transition-state theory on rev-vdW-DF2//r2SCAN+rVV10 gives the reaction O-[C3H9Si]* + Ru(EtCp)2 → O-Ru(EtCp)* + [C3H9Si]EtCp (Ru(EtCp)2 = bis(ethylcyclopentadienyl)ruthenium) at a full inhibitor layer of (dimethylamino)trimethylsilane (bound by SiMe3(NMe2) + H* → SiC3H9* + C2H7N; 2.8 per nm²) on wurtzite CoO(0001) with 5.7 bridging OH per nm² (a model of cobalt's native oxide) (1.40 nm² cell, gas at 10 Pa) (remark: not checked against measurements; from a constrained structure, not a true saddle; the final products' energy is unknown; this method nearly closes the oxide's gap; with estimated vibrations) a log10 of the net rate per site in s⁻¹ at 150 °C, ignoring competing reactions of -69.0, a log10 of the net rate per site in s⁻¹ at 250 °C, ignoring competing reactions of -56.0 and a log10 of the net rate per site in s⁻¹ at 350 °C, ignoring competing reactions of -47.2. transition-state theory on optB88-vdW//r2SCAN+rVV10 predicts that the reaction O-[C3H9Si]* + MoO2Cl2 → O-MoO2Cl* + [C3H9Si]Cl at a full inhibitor layer of (dimethylamino)trimethylsilane (bound by SiMe3(NMe2) + H* → SiC3H9* + C2H7N; 3.1 per nm²) on hydroxyl-covered (-111) face of monoclinic-phase HfO$_2$ with 2.3 singly coordinated and 2.3 bridging OH species per nm² (surface cell area 1.31 nm², p = 10 Pa) (remark: not checked against measurements; an unconfirmed saddle; with estimated vibrations) has a log10 of the net rate per site in s⁻¹ at 250 °C, ignoring competing reactions of -7.3, a log10 of the net rate per site in s⁻¹ at 400 °C, ignoring competing reactions of -6.1 and a log10 of the net rate per site in s⁻¹ at 550 °C, ignoring competing reactions of -5.2.